- BiCdSe2I (space group C2/m): r2SCAN shifted to the HSE06 gap + SOC static index of refraction (electronic only) 3.21, electronic dielectric constant 10.3, refractive index at 589 nm 4.13, birefringence in the long-wavelength limit 0.394, birefringence Δn at 589 nm 0.994, photon energy at which the direct absorption coefficient reaches 1 μm⁻¹ 1.70 eV
- triclinic C₁₆H₂₀N₂OS (space group P-1): r2SCAN+rVV10 shifted to the HSE06 gap static index of refraction (electronic only) 1.74, electronic dielectric constant 3.03, refractive index at 589 nm 1.78, birefringence in the long-wavelength limit 0.228, birefringence Δn at 589 nm 0.260, νd 23
- rhombohedral Al₂O₃ (space group R-3): r2SCAN shifted to the HSE06 gap static index of refraction (electronic only) 1.69, electronic dielectric constant 2.85, refractive index at 589 nm 1.70, birefringence in the long-wavelength limit 0.018, birefringence Δn at 589 nm 0.019, νd 91; vs experimental value: Al2O3 (corundum, R-3c): size of the birefringence 0.008 (single crystal, visible); Al2O3 (phase not stated): refractive index 1.76 (mean index), electronic permittivity 3.1 (square of refractive index)
- Sr2ZnNpS5 (space group Cmc21): r2SCAN shifted to the HSE06 gap static index of refraction (electronic only) 2.30, electronic dielectric constant 5.27, refractive index at 589 nm 2.42, birefringence in the long-wavelength limit 0.097, birefringence Δn at 589 nm 0.134, photon energy at which the direct absorption coefficient reaches 1 μm⁻¹ 2.63 eV
- monoclinic TlCu₃S₂ (space group C2/m): r2SCAN shifted to the HSE06 gap static index of refraction (electronic only) 3.18, electronic dielectric constant 10.1, refractive index at 589 nm 3.79, birefringence in the long-wavelength limit 0.136, birefringence Δn at 589 nm 0.193, photon energy at which the direct absorption coefficient reaches 1 μm⁻¹ 1.42 eV
- Na2CN2 (space group C2/m): r2SCAN shifted to the HSE06 gap static index of refraction (electronic only) 1.71, electronic dielectric constant 2.94, refractive index at 589 nm 1.75, birefringence in the long-wavelength limit 0.538, birefringence Δn at 589 nm 0.580, νd 33
- triclinic Pb(HF)₂(AsF₆)₂ (space group P-1): r2SCAN shifted to the HSE06 gap + SOC static index of refraction (electronic only) 1.46, electronic dielectric constant 2.14, refractive index at 589 nm 1.47, birefringence in the long-wavelength limit 0.029, birefringence Δn at 589 nm 0.030, νd 64
- orthorhombic Ca₅P₃ (space group Pnma): r2SCAN+rVV10 shifted to the HSE06 gap static index of refraction (electronic only) 2.94, electronic dielectric constant 8.66, refractive index at 589 nm 3.01, birefringence in the long-wavelength limit 0.140, birefringence Δn at 589 nm 0.430, photon energy at which the direct absorption coefficient reaches 1 μm⁻¹ 1.07 eV
- monoclinic AgCr₅S₈ (space group P2₁/m): r2SCAN shifted to the HSE06 gap static index of refraction (electronic only) 3.15, electronic dielectric constant 9.90, refractive index at 589 nm 3.90, birefringence in the long-wavelength limit 0.106, birefringence Δn at 589 nm 0.313, photon energy at which the direct absorption coefficient reaches 1 μm⁻¹ 1.57 eV
- rhombohedral NiSnO₃ (space group R-3): r2SCAN+U shifted to the HSE06 gap static index of refraction (electronic only) 2.01, electronic dielectric constant 4.05, refractive index at 589 nm 2.06, birefringence in the long-wavelength limit 0.025, birefringence Δn at 589 nm 0.023, νd 30
- orthorhombic CsCaI₃: r2SCAN shifted to the HSE06 gap + SOC static index of refraction (electronic only) 1.85, electronic dielectric constant 3.42, refractive index at 589 nm 1.90, birefringence in the long-wavelength limit 0.006, birefringence Δn at 589 nm 0.006, νd 25
- tetragonal Na₇O₂At₃ (space group I4/mmm): r2SCAN shifted to the HSE06 gap static index of refraction (electronic only) 1.91, electronic dielectric constant 3.64, refractive index at 589 nm 1.99, birefringence in the long-wavelength limit 0.002, birefringence Δn at 589 nm 0.002, νd 13
- tetragonal RaCu₂O₄ (space group I4₁/a): r2SCAN shifted to the HSE06 gap static index of refraction (electronic only) 2.59, electronic dielectric constant 6.71, refractive index at 589 nm 3.33, birefringence in the long-wavelength limit 0.539, birefringence Δn at 589 nm 0.858, photon energy at which the direct absorption coefficient reaches 1 μm⁻¹ 2.15 eV
- monoclinic Zn₃PCl₃ (space group Pm): r2SCAN+rVV10 shifted to the HSE06 gap static index of refraction (electronic only) 2.03, electronic dielectric constant 4.12, refractive index at 589 nm 2.10, birefringence in the long-wavelength limit 0.039, birefringence Δn at 589 nm 0.048, photon energy at which the direct absorption coefficient reaches 1 μm⁻¹ 3.60 eV
- Tl2MnCrBr6 (space group I4/m): r2SCAN+U+rVV10 shifted to the HSE06 gap static index of refraction (electronic only) 2.05, electronic dielectric constant 4.21, refractive index at 589 nm 2.12, birefringence in the long-wavelength limit 0.022, birefringence Δn at 589 nm 0.033, νd 22
- orthorhombic Mg₂GaPN₄ (space group Pmn2₁): r2SCAN shifted to the HSE06 gap static index of refraction (electronic only) 2.03, electronic dielectric constant 4.12, refractive index at 589 nm 2.07, birefringence in the long-wavelength limit 0.056, birefringence Δn at 589 nm 0.065, νd 37
- MgZnIn2F6 (space group Fm-3m): r2SCAN shifted to the HSE06 gap static index of refraction (electronic only) 1.91, electronic dielectric constant 3.64, refractive index at 589 nm 1.98, νd 15, photon energy at which the direct absorption coefficient reaches 1 μm⁻¹ 3.89 eV, theoretical onset energy in excess of the band gap Eg 0.28 eV
- monoclinic RbFeInCl₆ (space group C2): r2SCAN+U+rVV10 shifted to the HSE06 gap static index of refraction (electronic only) 1.71, electronic dielectric constant 2.94, refractive index at 589 nm 1.75, birefringence in the long-wavelength limit 0.021, birefringence Δn at 589 nm 0.026, νd 33
- orthorhombic BaHfTe₃ (space group Pnma): r2SCAN shifted to the HSE06 gap + SOC static index of refraction (electronic only) 4.13, electronic dielectric constant 17.1, refractive index at 589 nm 3.63, birefringence in the long-wavelength limit 1.668, birefringence Δn at 589 nm 0.352, photon energy at which the direct absorption coefficient reaches 1 μm⁻¹ 0.29 eV
- triclinic CoMn₂Ti₃(PO₄)₆ (space group P1): r2SCAN+U shifted to the HSE06 gap static index of refraction (electronic only) 1.84, electronic dielectric constant 3.38, refractive index at 589 nm 1.90, birefringence in the long-wavelength limit 0.033, birefringence Δn at 589 nm 0.042, photon energy at which the direct absorption coefficient reaches 1 μm⁻¹ 2.75 eV
- rhombohedral Rb₂CeTe₃O₁₂ (space group R-3m): r2SCAN shifted to the HSE06 gap static index of refraction (electronic only) 1.83, electronic dielectric constant 3.35, refractive index at 589 nm 1.88, birefringence in the long-wavelength limit 0.049, birefringence Δn at 589 nm 0.057, νd 25
- monoclinic Rb₂Tl₂SnBr₆ (space group C2/m): r2SCAN+rVV10 shifted to the HSE06 gap static index of refraction (electronic only) 2.00, electronic dielectric constant 4.00, refractive index at 589 nm 2.11, birefringence in the long-wavelength limit 0.066, birefringence Δn at 589 nm 0.109, νd 11
- triclinic LaBN₂ (space group P-1): r2SCAN shifted to the HSE06 gap static index of refraction (electronic only) 2.40, electronic dielectric constant 5.77, refractive index at 589 nm 2.51, birefringence in the long-wavelength limit 0.148, birefringence Δn at 589 nm 0.179, νd 17
- orthorhombic C₅H₄O₂ (space group Pna2₁): r2SCAN+rVV10 shifted to the HSE06 gap static index of refraction (electronic only) 1.77, electronic dielectric constant 3.14, refractive index at 589 nm 1.83, birefringence in the long-wavelength limit 0.224, birefringence Δn at 589 nm 0.244, νd 17